DFT results

| compound | symmetry | method | total magnetic moment per atom [μB per atom] |
|---|---|---|---|
| WCu₅ | R32 | vdW-DF-cx | 0.00 |